compound	space group	system	functional	remark	result
Zr2S3Se	-	Cl at the S position (site 1 of 3) in a sheet, on 1 of 18 sublattice sites	HSE06	-	WF 5.23 eV
RaN2	C2/c	-	HSE06	-	average DOS within approximately ±0.2 eV of the Fermi level 0.335 states/eV per atom
Ti3Ru	Fm-3m, #225	(110) surface plane, 8.8 Å thick film	PBEsol	-	E_surf 2.09 J/m^2
La2Ir4CuGa3	P-4m2, #115	neutral antisite Ga on the Ir sublattice (site 1 of 3), 30-atom supercell	N12	-	average DOS within approximately ±0.4 eV of the Fermi level 0.500 states/eV per atom
WMoS4	R3m	Al substituting for Mo (site 2 of 2), 16.7% Al	r2SCAN+D3(BJ)	doubtful	total spin magnetic moment of the cell 0.217 μ_B; largest on-site spin moment 0.064 μ_B
Te	Pm-3m	(001) surface, 9.5 Å film	r2SCAN	doubtful	average DOS within approximately ±0.2 eV of the Fermi level 0.663 states/eV per atom
FrInO2	I-42d	neutral In vacancy, 32-atom cell	HSE06	doubtful	computed max. energy gap near EF 1.489 eV
MgAgInSeS2	Cm, #8	-	HSE06	doubtful: it includes the strain energy of another functional's geometry	enthalpy of mixing ΔH_mix from the Cm end members MgAgInSe3 and MgAgInS3 11.57 meV atom⁻¹
Pd5Au2Te	I4/mmm, #139	(100) surface plane, 10.2 Å thick film	HSE06	-	WF 4.89 eV
Sc4PdIn3	-	slab cut parallel to the (110) plane, thickness ≈ 9 Å, indices referred to the ordered cell, Ga substituted for the outermost In	HSE06	-	average DOS within approximately ±0.2 eV of the Fermi level 0.455 states/eV per atom
MnAuAg	I4mm, #107	(100) surface plane, 8.3 Å thick film	HSE06	doubtful: it includes the strain energy of another functional's geometry	E_surf 1.15 J/m^2
Pd3NiZn2	Cmmm, #65	(010) surface plane, 12.7 Å thick film	r2SCAN	doubtful	E_surf 1.50 J/m^2